Calculated properties

r2SCAN meta-GGA gives TiHf$_2$O$_6$ (#136) a phonon free energy at 50 K of 66 meV per atom, a phonon free energy at 100 K of 65 meV per atom, a phonon free energy at 200 K of 56 meV per atom, a phonon free energy at 298 K of 39 meV per atom, a phonon free energy at 600 K of -47 meV per atom and a phonon free energy at 1000 K of -217 meV per atom.
HSE06 + SOC predicts that GaNaK$_2$As$_2$ (#72) has an a-axis Seebeck coefficient α$_a$ (undoped, T = 900 K) of -623 μV/K, a b-axis Seebeck coefficient α$_b$ (undoped, T = 900 K) of -964 μV/K and an intrinsic S$_{cc}$(900 K) of -854 μV/K.
r²SCAN+rVV10 predicts that Rb$_2$P$_2$S$_6$ (#71) (remark: without LO-TO splitting) has a highest phonon wavenumber at q = 0 (without LO–TO splitting) of 665 cm⁻¹.
r2SCAN meta-GGA gives InVO$_8$Se$_2$ (#6) a percentage lattice strain Δa/a at 1% volume dilatation of 0.57, a percent change in lattice parameter b per 1% change in volume of 0.05 and an axial strain ε$_c$ (%) at a volume strain of 1% of 0.39.
r²SCAN+rVV10 predicts that tetragonal BiOI (P4/nmm) has an avg. on-site spring constant k of Bi of 133 N/m, an avg. on-site spring constant k of O of 121 N/m and an avg. on-site spring constant k of I of 51 N/m.
r2SCAN meta-GGA gives In$_2$BaF$_8$ (#12) an rms atomic displacement of barium per Cartesian direction at 0 K of 0.036 angstrom, an rms atomic displacement of indium per Cartesian direction at 0 K of 0.033 angstrom and an rms atomic displacement of fluorine per Cartesian direction at 0 K of 0.061 angstrom.
HSE06 hybrid DFT gives Si 2p3/2 in stannite ZnCu$_2$SiTe$_4$ a binding energy relative to the valence band maximum of 100.54 eV.
r²SCAN+U+rVV10 gives NaFeCl4 (P212121) an enthalpy of formation of -1.39 eV atom⁻¹.
HSE06 + SOC gives electrons in AgBiSCl2 (Cmcm) a thermopower S with 1e+18 carriers/cm³ at 900 K of -629 μV/K, a thermopower S with 1e+19 carriers/cm³ at 900 K of -431 μV/K, a thermopower S with 1e+20 carriers/cm³ at 900 K of -237 μV/K and a thermopower S with 1e+21 carriers/cm³ at 900 K of -75 μV/K.
r2SCAN meta-GGA gives InBa$_2$O$_3$Cl (#129) (for T = 300 K) a median group velocity of heat-carrying phonons along the direction of highest thermal conductivity of 1.9 km s⁻¹ and a median τ$_{ph}$ (heat carriers, highest-κ direction) of 7.6 ps.
HSE06 + SOC predicts that hole-type charge carriers in BaBPO$_5$ (barium borophosphate) (#152) has a max. power factor/τ (T = 300 K) of 8.2 ×10¹⁰ W/(m K² s), a max. power factor/τ (T = 600 K) of 12 ×10¹⁰ W/(m K² s) and a max. power factor/τ (T = 900 K) of 12 ×10¹⁰ W/(m K² s).
HSE06 + SOC gives holes in MgCdSe2 (R3m) a max. power factor/τ (T = 300 K) of 6.4 ×10¹⁰ W/(m K² s), a max. power factor/τ (T = 600 K) of 18 ×10¹⁰ W/(m K² s) and a max. power factor/τ (T = 900 K) of 36 ×10¹⁰ W/(m K² s).
r²SCAN+rVV10 gives Ba$_6$TeSe$_2$S$_3$ (#12) a constant-volume specific heat capacity at 298 K of 0.241 J/g·K.
HSE06 hybrid DFT gives the O 1s core level of Sc3AlO6 (R-3) a binding energy relative to the valence band maximum of 526.27 eV.
r2SCAN meta-GGA gives CdAg$_2$SiS$_4$ (#121) an average phonon frequency of the Ag atoms of 67 cm⁻¹, an average phonon frequency of the Cd atoms of 92 cm⁻¹, an average phonon frequency of the Si atoms of 378 cm⁻¹ and an average phonon frequency of the S atoms of 260 cm⁻¹.
r2SCAN meta-GGA predicts that SrTiO$_3$ (strontium titanium trioxide) (#11) has a Frohlich mass (hole) of 2.8 m₀ and an electron Fröhlich mass of 5.4 m₀.